First-principles data

| Crystal | Space group | Case | Method | Electron affinity (EA) [eV] |
|---|---|---|---|---|
| ordered Hg$_{0.4}$Zn$_{0.6}$Te(11$\bar{2}$0) surface | R3m | 6.6 Å film | r²SCAN | 3.76 |